Crystal & Symmetry & System & Theory & Remark & Result \\
\hline
wurtzite AlN & P6₃mc & Ge_Al–Ge_Al complex, charge -1, spin 1/2, about Cs symmetry, nucleus: Ge with 3 N at 2.02 to 2.04 Å, part of the defect, 2.81 Å from the atom with the most spin & DD-PBE0 on HSE06 geometries & this charge is never the stable one & CQ(⁷³Ge) 46.4 MHz; N↑ − N↓ in the atom's Voronoi cell 0.094 electrons \\
GaF3(01-12) at its sixfold site & - & reaction Ga* + 3 F* + 2 Hacac(g) → Ga vacancy + GaF(acac)2(g) + 2 HF(g) at a top Ga atom (originally bonded to 6 F), 2.01 nm² cell & r2SCAN+rVV10 & this method missed its lab check on which materials etch & net reaction energy per atom removed 3.54 eV \\
amorphous In-Ga-Zn oxide (In:Ga:Zn = 2:1:1) & - & In atom (neighbours O at 2.12, 2.14, 2.15, 2.26 and 2.29 Å; H at 1.87 Å; nearest metal Zn at 2.86 Å; 1.87 Å from the defect) at an O vacancy holding one H (charge -1; as H on metal; the missing O was bonded to 3 In and 1 Zn; nearest metals In at 1.8 Å, In at 2.1 Å, Zn at 2.2 Å, In at 2.3 Å and Ga at 3.2 Å) & HSE06 ΔSCF on r2SCAN geometries & not checked against measurements; a learned potential made the glass; it may ionize in a larger cell; metals trap two of the electrons, and in HSE06 such forms are almost never as stable as charge +1; without the cell's charged background, about 0.2 eV higher per unit of positive charge & In 3d chemical shift in binding energy, referenced to the average of all In sites in the defect-free film -0.61 eV \\
β-Si₃N₄(0001) surface terminated with 6.0 NH₂ and 6.0 NH per nm² & - & band of the N-H stretch of hydrogen-bonded NH2 bonded to Si (the higher in wavenumber of 2 such; one mode per cell) at the reacting site before the step N-Hf(NH2)(NMe2)2* + NH3 → N-Hf(NH2)2(NMe2)* + HNMe2 (earlier: Hf(NMe2)4 binds at N-H and loses NMe2 as HNMe2, then NH3 replaces the grafted group's NMe2 with NH2, releasing HNMe2), 1.5 nm² cell & r2SCAN+rVV10 & not checked against measurements & IIR per cell (E ⊥ surface) 11 km/mol \\
amorphous In-Ga-Zn oxide (In:Ga:Zn = 2:3:1) & - & mean spectrum of 64 random O atoms, defect-free, 1 eV broadening, energy scale calibrated to ZnO's measured peak & LAK with a full core hole on r2SCAN geometries & such values missed their lab check; a learned potential made the glass & onset energy of the oxygen K-edge NEXAFS spectrum at the 0.25 Mb level 532.08 eV; O K-edge absorption centroid position in the 528–548 eV window 538.55 eV; X-ray energy at which the O K-edge absorption has its only peak 534.3 eV \\
orthorhombic Pca2₁ Hf₀.₅Zr₀.₅O₂ & - & clamped to the polar phase's (011) plane at -3% biaxial strain, in its own lowest orientation, one quasi-random Hf16Zr16O64 cell & r2SCAN+rVV10 & not checked against measurements & shortest pseudocubic lattice parameter 5.054 angstrom; intermediate axis length of the pseudocubic unit cell 5.054 angstrom; longest cell edge in the pseudocubic setting 5.093 angstrom \\
free-standing (010) slab of polar orthorhombic (Pca21) ZrO₂ with 6 cation layers & - & polar axis c, 2×1 cell, bare, doped with 1 Ge for Zr per 54 Å² cell, dopants in the middle layers & r2SCAN+rVV10 & not checked against measurements; the k-mesh can miss a band edge & higher of the two faces' vacuum levels minus the valence band edge energy 8.04 eV; ionization potential (IP) at the face with the lower vacuum level 7.85 eV; EEA on the high-vacuum-level side of the film 4.33 eV; χ (surface with lower E_vac) 4.14 eV; computed energy band gap (counting any surface states) 3.71 eV \\
bare GaN(10-10) & - & Si atom (bonded to N and 3 C) of intact adsorbed SiMe3(NMe2), coverage 1.01 per nm² & HSE06 ΔSCF on r2SCAN+rVV10 geometries & its lab check passed, but had no case like this; at best metastable, as a reacted form is lower & BE(Si 2p3/2) relative to E_vac of the surface prior to adsorption (single-line experimental calibration) 106.20 eV \\
c-BN & - & Cr_B center, charge +1, spin 1, about Td symmetry, nucleus: B with 4 N at 1.56 to 1.57 Å, 4.43 Å from the atom with the most spin, mean of 12 alike & DD-PBE0 on HSE06 geometries & - & ¹¹B isotropic HFCC -0.01 MHz; axial part b of the boron-11 hyperfine tensor (where A∥ = a + 2b) 0.28 MHz; CQ(¹¹B) 0.17 MHz; N↑ − N↓ in the atom's Voronoi cell 0.000 electrons \\
alpha-quartz GeO₂ & P3₁21 & Y_Ge center, net spin 1 μB at charge +2 and 2 μB at charge +1 & r2SCAN & it has rearranged away from the named sites; the same atoms are lower as another defect; the spin is unsure; may be a broken-symmetry spin state; one charge would lose its carrier to a band & mass-weighted structural difference ΔQ = (Σ mi ΔR_i²)^½ between charge states +2 and +1 8.69 amu^½ Å; maximum atomic displacement between charge states +2 and +1 0.48 angstrom \\
RuAl & Pm-3m & La_Al center, rich limits set by the pure elements or spontaneous vacancies, ignoring other compounds & r2SCAN & not checked against measurements & heat of solution of bulk lanthanum at the Ru-rich limit 1.61 eV; heat of solution of bulk lanthanum at the Al-rich limit 3.03 eV \\
initially clean Mo(110) surface with H at a coverage of 3.6 × 10¹⁴ cm⁻² & - & recoil ejection of H from the surface, kick along the outward normal to the H atom, which has 3 H-Mo bonds to the surface and is outermost, 0.84 nm² cell at 0 K & r2SCAN & this method missed its lab check on differences between elements' cohesive energies & vertical dissociation energy for removing a neutral hydrogen atom at fixed geometry 3.20 eV \\
heterostructure of SiO₂ on 4H-SiC with (11-20) substrate orientation & - & Si atom (bonded to 3 O at 1.61 to 1.63 Å and 1 Si at 2.49 Å; 1.4 Å from the defect's centre; 4.6 Å into the amorphous SiO2 from the interface) at an O vacancy (charge 0; 3.9 Å into the amorphous SiO2 from the interface) in a stack & HSE06 & one small model of the interface & IAO partial charge on Si in the ground state 1.39 e \\
In-Ga-Zn oxide (amorphous, 1:2:1 metal atomic ratio) & - & O atom (neighbours Ga at 1.79 Å (which has 4 O), In at 2.03 Å (4 O), Zn at 2.12 Å (4 O); 2.84 Å from the defect) at interstitial H (charge -1; as H on metal; nearest metals Ga at 1.7 Å, In at 2.1 Å, Zn at 3.5 Å, Ga at 3.6 Å and Ga at 3.8 Å) & r2SCAN & not checked against measurements; a learned potential made the glass; usually not the lowest form at this charge; includes a lasting rearrangement of the glass; without the cell's charged background, about 0.2 eV higher per unit of positive charge; with the core hole its sign may differ & initial-state contribution to the O 1s binding energy shift from the average over O atoms in the defect-free film -0.38 eV; initial-state contribution to the O 1s binding energy shift, referenced to the same atom with no defect present -0.74 eV \\
α-Ga₂O₃ & - & W_Ga center, charge +3, no free-carrier scattering, averaged over directions & PBEsol (partly with r2SCAN force constants) + T-matrix and Boltzmann transport & the same calculation in r2SCAN missed its lab check on dopants that give free carriers; the defect's scattering is probably a little low & defect concentration at which κ_latt(300 K) is 10% below its defect-free value 2.7e+19 per cm³; defect concentration at which κ_latt(300 K) is 50% below its defect-free value 4.9e+20 per cm³ \\
aqueous [Sr(C5H7O2)(OH)(H2O)5] & - & distorted dodecahedral, singlet, ligand bound by 2 carbonyl O; ligand, in any protonation state: acetylacetonate & B3LYP-D4/C-PCM with no outer waters & - & d(O–H) of the most positively charged hydrogen 0.969 angstrom; vibrational ZPE 625.4 kJ/mol; coordination number of Sr 8 \\
amorphous ternary oxide containing indium and zinc in a mole ratio of 1 to 5 & - & Zn atom (bonded to 3 O and 1 H; to 4 O without the defect; 1.71 Å from the defect) at an O vacancy holding one H (charge +1; as H on metal; the missing O was bonded to 4 Zn; nearest metals Zn at 1.9 Å, Zn at 2.0 Å, Zn at 2.1 Å, Zn at 3.1 Å and Zn at 3.1 Å) & HSE06 on r2SCAN geometries & such values missed their lab check; a learned potential made the glass; the sign means little, as η is near 1 & ⁶⁷Zn NMR quadrupolar coupling parameter C_Q -13.1 MHz \\
In-Ga-Zn oxide (amorphous, 3:1:2 metal atomic ratio) & - & O atom (bonded to 1 In, 1 Ga and 1 Zn; 3.15 Å from the defect) at interstitial H (charge -1; as a hydroxyl; nearest metals Zn at 2.4 Å, Zn at 2.5 Å, Ga at 2.9 Å, Ga at 3.2 Å and In at 3.3 Å) & r2SCAN & not checked against measurements; a learned potential made the glass; it may ionize in a larger cell; metals trap two of the electrons, and in HSE06 such forms are almost never as stable as charge +1; includes a lasting rearrangement of the glass; without the cell's charged background, about 0.2 eV higher per unit of positive charge; with the core hole its sign may differ & initial-state contribution to the O 1s binding energy shift from the average over O atoms in the defect-free film 0.03 eV; initial-state contribution to the O 1s binding energy shift, referenced to the same atom with no defect present -0.10 eV \\
the aqueous cleavage of the Ge-Ge bond of Ge(OGeH3)(GeH3)2-GeH3 (a cluster model of germanium under its native oxide) by OH⁻ & - & 3 further explicit waters, etchant at 1 mol/L, direct path with no adduct & r2SCAN-D4/SMD//B3LYP-D4 & this method missed its lab check & free energy of the pre-reaction complex with respect to the isolated reactants at 25 °C 28.9 kJ/mol; relative Gibbs energy of TS2 (hydrogen transfer, 25 °C, separated reactants as zero) 68.2 kJ/mol; ΔG of the product complex vs. separated reactants (25 °C) 15.7 kJ/mol \\
zinc-blende BP & F-43m & Nb on B's site, in the growth that favours it most, with chemical potentials relative to the elements of -1.6 eV for Nb and -0.35 eV for B & r2SCAN with HSE06 band edges & not converged with the cell's size; not checked against measurements & defect formation energy at the valence band maximum (q = +2) 5.35 eV; defect formation energy at the valence band maximum (q = +1) 5.87 eV; defect formation energy at the valence band maximum (q = 0) 6.53 eV; defect formation energy at the valence band maximum (q = -1) 8.70 eV; defect formation energy at the valence band maximum (q = -2) 11.18 eV; defect formation energy E^f for a mid-gap Fermi level 6.53 eV \\
monoclinic ZrO₂ & - & Oᵢ center, net spin 0 μB at charge 0 and 1 μB at charge -1 & HISS & a lower electronic state was found; one charge is never the lowest (negative U); such values missed their lab check & optical ionization energy (vertical) for electron detrapping from charge -1 6.04 eV \\
loss of one Cl atom from adsorbed SiCl₂OH to the surface, forming SiClOH* and Cl*, on Si-terminated Mo₅Si₃(110) & - & - & rev-vdW-DF2 & not checked against measurements & reaction energy with each species adsorbed separately -0.48 eV \\
Al(N(CH3)2)3 adsorbed on Al/Ni-terminated NiAl(110) precovered with 8.5 CO per nm² & - & 1.64 nm² cell & optB88-vdW//rev-vdW-DF2 & the same calculation in rev-vdW-DF2 missed its lab check on clean surfaces & binding energy to the surface (negative if bound) -0.94 eV \\
amorphous Ga-Zn oxide (Ga:Zn = 1:1) & - & O atom (of a hydroxyl; neighbours Zn at 1.94 Å (which has 4 O), Zn at 2.08 Å (4 O), Zn at 2.20 Å (4 O); H at 0.968 Å; 0.97 Å from the defect) at interstitial H (charge +1; as a hydroxyl; nearest metals Zn at 2.3 Å, Zn at 2.4 Å, Zn at 2.4 Å, Zn at 2.6 Å and Ga at 3.6 Å) & r2SCAN & not checked against measurements; a learned potential made the glass; without the cell's charged background, about 0.2 eV higher per unit of positive charge; with the core hole its sign may differ & initial-state contribution to the O 1s binding energy shift from the average over O atoms in the defect-free film 1.09 eV; initial-state contribution to the O 1s binding energy shift, referenced to the same atom with no defect present 1.34 eV \\